DFT results

formula	symmetry	case	theory	E_form [eV per atom]
Fe0.25In0.75PO4	Cmcm	random solid solution	r2SCAN+U	-2.3